formula	symmetry	case	method	remark	formation energy [eV]
CeNiSb2	P4/nmm, No. 129	neutral nickel-site vacancy (V_Ni), 32-atom cell, chemical potentials of the pure elements	DFT (PBEsol)	-	0.34
Sb8Se3	C2/m, No. 12	neutral antimony-site vacancy (V_Sb) (site 1 of 4), 44-atom supercell, Se-rich conditions	r2SCAN+D3(BJ)	-	1.17
Y2FeZnC	P4/mmm	neutral Y-on-Zn antisite, 30-atom cell, from the pure elements	DFT-LDA	doubtful: it includes the strain energy of another functional's geometry	1.58
CdAt3	C2, No. 5	neutral astatine-site vacancy (V_At) (site 2 of 4), 32-atom supercell, Cd-rich conditions	r2SCAN+D3(BJ)	doubtful: it includes the strain energy of another functional's geometry	0.68
ScHfAl4	F-43m	neutral Sc-on-Al antisite, 48-atom cell, from the pure elements	r2SCAN+SOC	doubtful: it includes the strain energy of another functional's geometry	1.62
In4GaAlAs6	Pm, No. 6	neutral interstitial hydrogen (H_i), 24-atom cell, chemical potentials of the pure elements	OFR2	doubtful: it includes the strain energy of another functional's geometry	1.27
LaRh2Zn3	P6/mmm, No. 191	neutral lanthanum antisite on the rhodium site (La_Rh), 36-atom cell, chemical potentials of the pure elements	MACE-MPA-0 (machine-learned potential)	-	1.43
MgPd5Te	P4/mmm	neutral Pd-on-Te antisite, 28-atom cell, from the pure elements	PET-MAD-S 1.6 (machine-learned potential)	-	2.54
In4NPAs2	P-42m, No. 111	neutral arsenic-site vacancy (V_As), 32-atom cell, chemical potentials of the pure elements	r2SCAN+D3(BJ)-ATM	-	1.76
CaMgCu	Pbcm, No. 57	neutral calcium self-interstitial (Ca_i), 24-atom cell, chemical potentials of the pure elements	r2SCAN+D3(BJ)-ATM	-	2.44
Sc4Ag2ZnAl	R-3m, No. 166	neutral aluminum antisite on the scandium site (Al_Sc) (8-fold site), 32-atom cell, chemical potentials of the pure elements	r2SCAN meta-GGA	-	0.56
ThS2 (thorium disulphide)	Fm-3m, No. 225	neutral thorium-site vacancy (V_Th), 48-atom supercell, S-rich conditions	r2SCAN meta-GGA	-	5.06
SnS (stannous sulfide)	P21/m, No. 11	neutral interstitial oxygen (O_i), 32-atom supercell, Sn-rich conditions	rVV10	-	-0.87
TaWMo2C4	P3m1, No. 156	neutral tantalum-site vacancy (V_Ta), 32-atom cell, chemical potentials of the pure elements	PET-OMat-S (machine-learned potential)	-	4.95
Ni5InTe	P4/mmm, No. 123	neutral nickel-site vacancy (V_Ni) (12-fold site), 28-atom cell, chemical potentials of the pure elements	DFT (PBEsol)	-	0.68
ordered In0.25Ga0.75Sb	R3m, No. 160	neutral indium-site vacancy (V_In) (site 2 of 2), 48-atom cell, chemical potentials of the pure elements	r2SCAN meta-GGA	doubtful	1.99